First-principles data

According to optB88-vdW, the (110) surface of La2AsSe [P4/mmm] (6.1 Å film) (remark: doubtful: it includes the strain energy of another functional's geometry) has a surface energy of 0.74 J/m2. According to LDA, a neutral Al-on-Ru antisite (next to 8 Al, 3 Ni and 3 Ru) in Ru2CoNi3Al6 [P3m1] (48-atom cell, from the pure elements) (remark: doubtful: it includes the strain energy of another functional's geometry) has a formation energy of 0.75 eV. At the r²SCAN+rVV10 level, the S<sub>O</sub> defect in Cu<sub>3</sub>LaO<sub>12</sub>Ru<sub>4</sub> [Im-3] (1 in 24) shows a density of states within about 0.4 eV of the Fermi level of 0.721 states/eV per atom. According to PET-OMat-S (machine-learned potential), the O<sub>7</sub>Ti<sub>2</sub>V<sub>2</sub> (010) surface [C2/m] (12.8 Å film) has a surface energy of 1.01 J/m2. According to WC, AuCaGa<sub>2</sub>Zn [Imm2] has a density of states within about 0.4 eV of the Fermi level of 0.373 states/eV per atom. At the PBEsol level, zirconium titanate (ZrTiO<sub>4</sub>) [P2/c] shows a volume of 10.4 Å³/atom. At the r2SCAN level, Au<sub>6</sub>Ba<sub>2</sub>InTl<sub>5</sub> [Pm] shows a mean distance from In to its 7 nearest neighbours of 3.024 Å and a mean distance from Tl to its 7 nearest neighbours of 3.080 Å. At the r2SCAN level, GeSi<sub>3</sub>Sr<sub>2</sub>Zn<sub>4</sub> [P-4m2] shows a density of states within about 0.4 eV of the Fermi level of 0.201 states/eV per atom. According to r2SCAN, BaCaO2 [Pnma] has a volume of 17.6 Å³/atom. According to PBEsol, a (100) surface slab of Rh<sub>3</sub>Ru (about 8 Å thick, with Co for the outermost Ru) has a net magnetic moment of 0.34 μB/atom. At the r²SCAN+D3(BJ) level, a freestanding sheet of 1T-titanium(IV) telluride [P-3m1] (1 layer) shows a density of states within about 0.2 eV of the Fermi level of 0.417 states/eV per atom. At the r²SCAN+rVV10 level, the (010) surface of Sc2NiAs [Amm2] (5.5 Å film) shows a density of states within about 0.2 eV of the Fermi level of 0.984 states/eV per atom.